Si (Fd-3m), Ga on Si's site at the Lomer edge dislocation, Burgers vector 1/2⟨110⟩, line along ⟨110⟩, glide plane (001), core structure: 5/7 ring, one defect per 15.4 Å of line
functional: r2SCAN meta-GGA
remark: this method missed its lab check; the crystal between the cell's cores is strongly sheared
binding energy to the dislocation (positive = attractive) at a Fermi level 0.21 eV above the VBM: 0.76 eV
binding energy to the dislocation (positive = attractive) at a Fermi level 0.54 eV above the VBM: 0.76 eV